First-principles data

compound & system & functional & remark & adsorbate binding energy E$_{b}$ (more negative = stronger binding) [eV] \\
\hline
Se(SiMe3)2 adsorbed on hydroxylated α-Al2O3(0001), with 15.3 bridging OH per nm² & adsorbed without dissociation, 0.73/nm² & r2SCAN+rVV10 & not checked against measurements & -0.89 \\
iPrOH adsorbed on Si(100)-(2×1), with one OH and one H on each dimer, and every OH on the same side of the row & coverage 0.85 per nm², intact & RPBE-D3//r2SCAN+rVV10 & not checked against measurements & -0.75 \\
AlHMe2 adsorbed on fluorinated monoclinic HfO2(-111), with 18.3 F per nm² & adsorbed without dissociation, 0.76/nm² & r2SCAN+rVV10 & not checked against measurements; counts from the monomer, though the vapour can be largely dimers; the surface is metastable, as it has a lower form; at best metastable, as a reacted form is lower in r2SCAN+rVV10; a bond of the surface opens & -1.78 \\
NH$_{3}$ adsorbate on Si–H-functionalized α-cristobalite SiO$_{2}$(101) (Si–H: 4.9 nm⁻²) & adsorbed without dissociation, 0.61/nm² & RPBE-D3//r2SCAN+rVV10 & not checked against measurements & -0.21 \\